Calculated properties

[r²SCAN] Ta5Zr3C8 (space group No. 12), neutral point defect V(Zr) (site 2 of 2), 48-atom cell: average outward relaxation of the first-neighbor shell around the defect = 0.070 Å, largest host-atom relaxation distance = 0.077 Å
[GGA-PBEsol] MnCr2 (space group No. 164): E_f = 0.0 eV/atom
[SCAN] rock-salt ZrN (space group No. 225): near-Fermi-level density of states (DOS, window half-width ≈ 0.4 eV) = 0.313 states/eV per atom
[r²SCAN] V4Co3CaO12 (space group No. 204), neutral point defect Vac(V), 40-atom cell (remark: doubtful): near-Fermi-level density of states (DOS, window half-width ≈ 0.4 eV) = 0.248 states/eV per atom, spin polarization around the Fermi energy = 65.46 %, total magnetization of the cell = 21 μ_B, highest spin magnetic moment among all atomic sites = 2.496 μ_B
[GGA-PBEsol] CoPtNi2 (space group I4/mmm), Fe substituting for Co, 1 in 8: near-Fermi-level density of states (DOS, window half-width ≈ 0.4 eV) = 1.311 states/eV per atom, spin polarization around the Fermi energy = -54.95 %, total magnetization of the cell = 28.23 μ_B, highest spin magnetic moment among all atomic sites = 2.859 μ_B
[vdW-DF-cx] ZnTi2Ge3, thin film exposing the (110) face, about 8 Å thick (on the ordered crystal's own axes), with Hf for the outermost Ti: work function Φ = 3.9 eV
[LDA] Cr3V (space group No. 123), neutral point defect Vac(Cr) (next to 8 Cr), 32-atom cell, Cr-rich (remark: doubtful: it includes the strain energy of another functional's geometry): ΔEf = 4.2 eV
[TASK] PdSi3P4 (space group No. 121), neutral point defect V(P), 32-atom cell (remark: doubtful): total magnetization of the cell = 0.185 μ_B, highest spin magnetic moment among all atomic sites = 0.033 μ_B
[HSE] HgSbP (space group P3m1), (11-20) surface, 9.6 Å film: computed bandgap energy = 0.3 eV
[MACE-MPA-0 (machine-learned potential)] Ni3Pt2Fe3 (space group No. 99), point defect Cu(Fe) (next to 6 Fe, 2 Ni and 4 Pt), 1 in 12: substitution energy = 0.2 eV
[GGA-PBEsol] Pd4Cu3Ga (space group I4/mmm), neutral C interstitial, 32-atom cell: near-Fermi-level density of states (DOS, window half-width ≈ 0.4 eV) = 0.363 states/eV per atom
[PET-OMat-S (machine-learned potential)] InY3S (space group No. 63): lowest Γ-point phonon frequency excluding acoustic modes (imaginary reported as negative) = 67.22 1/cm